Computed values

N on C's site next to interstitial N in 4H-SiC (space group P63mc) (4H polytype, charge 0, Cs symmetry, local vibrational mode: the 2nd highest of 5) was studied in r2SCAN, where its modal KE fraction on the other defect N equals 0.74, its mode KE fraction on one Si (1.69 Å from defect N) equals 0.13, its mode KE fraction on one Si (1.71 Å from defect N) equals 0.07 and its polar angle θ of the displacement relative to c (other N of the two in the defect) equals 28 degrees.
Within ωB97M-V//r2SCAN+rVV10, tricarbonyl(trimethylenemethane)ruthenium adsorbed on β-Si3N4(0001) surface with OH and NH densities of 6.0 and 6.0 nm⁻², respectively (slab cell with a surface area of 1.50 nm²) (remark: not checked against measurements; the slab has a lower form) is found to have a molecular E_ads, negative for exothermic adsorption of -0.71 eV.
An In atom (bonded to 5 O at 2.04 to 2.18 Å) in amorphous InZnO_x (In/Zn = 2/1) (quenched, defect-free, sample ID 1) was studied in r2SCAN with semicore states (remark: such values missed their lab check, which had only other elements; a learned potential made the glass), where its C_Q(¹¹⁵In) equals 303 MHz.
Within r2SCAN+rVV10 + transition-state theory with a kT/h prefactor, a Si dangling bond (backed by three O) near the interface of SiO2 on Si(001) (model 2) (2.6 Å into the amorphous SiO2 from interface 1, total charge 0, reaction: Si• + HF → Si-F + H) (remark: one path at one site in one model; the released atom ends up bonded, not free; the reactants have a lower arrangement; not checked against measurements) is found to have a log10(k_f/s⁻¹) with zero-point energy correction at 125 °C of 10.2 and a log10(k_f/s⁻¹) with zero-point energy correction at 400 °C of 11.5.
Within transition-state theory on ωB97M-V//r2SCAN+rVV10, dichlorobis(cyclopentadienyl)hafnium adsorbed on a full inhibitor layer of acetylacetone (enol) (bound by Hacac + OH* → C5H7O2* + H2O; 3.3 per nm²) on a-HfO2 slab with 6.7 surface OH per nm² (1.19 nm² slab cell, gas phase at 10 Pa) (remark: not checked against measurements; one patch of a glass that a learned potential made; with estimated vibrations) is found to have a log10(θ) at adsorption-desorption equilibrium for the intact molecule, 250 °C, reactions ignored of -6.8.
Within harmonic transition-state theory on rev-vdW-DF2, scission of surface-bound Mo(PF3)3 into surface-bound Mo(PF3)2 and PF3 on Mo(110) (remark: this method missed its lab check on barriers; the saddle is mainly another motion than the bond's breaking) is found to have a log10 k_f(200 °C) in s⁻¹ of 9.1, a log10 k_f(300 °C) in s⁻¹ of 9.8, a log10 k_f(400 °C) in s⁻¹ of 10.3 and a base-10 logarithm of the per-site reverse rate constant in s⁻¹ at 300 °C and unit coverages of 1.2.
Al on Mg's site next to interstitial H in MgO (space group Fm-3m) (in its lowest form at each charge) was studied in DD-r2SCAN (remark: the pair may not be bound; not checked against measurements), where its lowest principal value of the force dipole tensor at defect charge q = +2, Fermi level at the top of the valence band (positive when it dilates the crystal) equals -1.4 eV, its intermediate principal value of the force dipole tensor (elastic dipole, positive for dilation of the crystal) in the +2 charge state, E_F at the valence band top equals 4.9 eV and its largest elastic dipole eigenvalue at charge +2, Fermi energy at the valence-band maximum (positive if the lattice expands) equals 4.9 eV.
Within ωB97X-D3(BJ), the gas-phase ligand exchange SiH3N(CH3)2 + Al(CH3)3 → SiH3CH3 + Al(N(CH3)2)(CH3)2 is found to have a first reactant's reacting Si–N bond length of 1.72 Å, a Mayer bond order of the first reactant's reacting silicon–nitrogen bond of 1.11, a Hirshfeld charge of Si in the first reactant of 0.34 e, a reacting Al-C bond distance in reactant 2 of 1.96 Å, a MBO of the reacting Al–C bond in reactant 2 of 1.05 and a Hirshfeld (stockholder) charge of aluminum in the second reactant of 0.59 e.
Within HSE06, the point defect Au_Al in monoclinic ordered In0.125Al0.875N (space group Cm) (ordered alloy, Wyckoff 4b, NN: 4 N, d_avg = 1.90 Å, Δμ_i = 0 vs. pure elements) (remark: not checked against measurements) is found to have a formation energy for E_F in the middle of the band gap of 7.78 eV, a most stable charge state with the Fermi level at midgap of -1 e, a defect formation energy at the valence band maximum (q = -1) of 10.05 eV and a defect formation energy at the valence band maximum (q = -2) of 12.73 eV.
CF2 adsorbed on the α-cristobalite SiO2 (101) surface (4.9 single silanols nm⁻²) (undissociated, 0.61 molecules/nm²) was studied in r2SCAN+rVV10 (remark: at best metastable, as a reacted form is lower in r2SCAN+rVV10), where its deformation energy of the surface equals 0.05 eV, its adsorbate strain energy (distortion/interaction analysis) equals 0.01 eV, its interaction energy between the deformed adsorbate and the deformed surface equals -0.47 eV, its non-local van der Waals contribution to the adsorption energy equals -0.10 eV, its change in zero-point energy upon adsorption equals 0.04 eV and its harmonic wavenumber of the highest-frequency adsorbate mode equals 1262 cm⁻¹.
Within r2SCAN ΔSCF on r2SCAN+rVV10 geometries, a C atom (in C6H18HfN3; bonded to 3 H and N; C-N 1.44 Å) of the adsorbed product of the step Hf(NMe2)4 → Hf(NMe2)3* + NMe2* on bare Ru(0001) (coverage 0.99 per nm²) (remark: not checked against measurements; the product may have lower forms) is found to have an initial-state shift ΔE_init(C 1s) relative to C bonded to 3 H and N in a free Hf(NMe2)4 molecule, corrected by adding the work function of the slab without adsorbate of 1.46 eV.
Within CCSD(T)//PBE0-D3(BJ), the gas-phase reaction NiMe2(cod) → NiMe(cod) + Me (cod: 1,5-cyclooctadiene) (remark: a large T1 diagnostic) is found to have a DH_298 (bond dissociation enthalpy) of 213.5 kJ/mol.
hexagonal NbSi2 (space group P6222) was studied in PBEsol on rescaled r2SCAN geometries, where its bulk density of states at the Fermi energy equals 0.353 states/(eV atom).
Within PBE0-D3(BJ), the gas-phase reaction InMe2(OiPr) + NH3 → InMe(NH2)(OiPr) + CH4 (remark: not checked against measurements; the barrier from the reactants' complex may be much higher) is found to have a single-step enthalpy barrier at 298 K from separated reactants of 76.0 kJ/mol and a ΔS‡ (298 K, 1 bar), one step, relative to separated reactants of -160 J/(mol K).
Within r2SCAN+rVV10//rev-vdW-DF2, Al(CH3CH(CH2)CH3)2(EtCp) adsorbed on Al/Ni-terminated NiAl(110) (remark: the same calculation in rev-vdW-DF2 missed its lab check; some starts fell apart, so it may be short-lived) is found to have an E_ad (negative = bound) of -1.29 eV and a formation energy referenced to solid Al and gas-phase CH4 and H2 of 12.26 eV.
The point defect Ge_Ti in anatase (O2Ti) (charge +1, spin 1/2, about Cs symmetry, nucleus: O with 1 Ge at 1.97 Å and 2 Ti at 2.09 to 2.30 Å, with the most spin) was studied in HSE06, where its principal component of A(¹⁷O) with the smallest absolute value equals 75.5 MHz, its ¹⁷O A-tensor eigenvalue of intermediate magnitude equals 77.8 MHz, its ¹⁷O principal hyperfine coupling constant (largest in magnitude) equals -311 MHz and its core correction A_1c to the ¹⁷O Fermi-contact hyperfine coupling equals 111 MHz.